Calculated properties

Task: estimate the HISS result for CuAgMnSiTe4 [No. 82].
Answer: maximum local spin moment 4.705 Bohr magnetons

Q: What does r2SCAN give for Y2AsTe [No. 166] (fixed Y2PTe cell)?
A: The basal-plane ρλ is 16.34 10⁻¹⁶ Ω m² and the ρ0λ along c is 34.38 10⁻¹⁶ Ω m².

Q: What does PET-OMat-S (machine-learned potential) give for Hf2ZrVZn2Ga2 [C222]?
A: The enthalpy of formation is -0.24 eV atom⁻¹.

Task: estimate the HSE06 result for ZrCuSn [P-6m2] (on the lattice of ZrCuGa).
Answer: theoretical E_gap 0.00 eV

Task: estimate the HSE06 result for In2CF2 [No. 164].
Answer: cell volume per atom 13.2 Å³ per atom

Q: What does PET-MAD-S 1.6 (machine-learned potential) give for SrNb2O6 [No. 12] (remark: without LO-TO splitting)?
A: The highest Γ-point phonon frequency is 839 1/cm.

Q: What does PET-MAD-S 1.6 (machine-learned potential) give for Sc3Pt2 [No. 164]?
A: The G_VRH is 41.08 GPa, the E_Hill is 109.4 GPa, the c11 is 160.2 GPa, the c12 is 80.69 GPa, the c13 is 84.96 GPa and the c33 is 152.9 GPa.

Q: What does MACE-MPA-0 (machine-learned potential) give for MgHg2S3 [No. 9] (uniaxially strained by +3.6% along [010])?
A: The lowest zone-centre optic mode frequency (negative when imaginary) is 26.56 1/cm.

Q: What does PBEsol give for TiNbGaAl [Pmmm]?
A: The transverse elastic wave velocity in the polycrystal is 3.225 km/s and the θD from elastic constants is 428.4 K.

Task: estimate the PET-OMAD-S (machine-learned potential) result for ordered GaP0.2As0.6Sb0.2 [No. 44].
Answer: enthalpy of formation -0.27 eV atom⁻¹

Q: What does TM give for ordered Ba2Sb0.5P0.5 [No. 63] (remark: doubtful)?
A: The density of states within about 0.4 eV of the Fermi energy is 0.602 states/eV per atom.

Task: estimate the LDA result for Se5S3 [No. 1].
Answer: cell volume per atom 24.4 Å³ per atom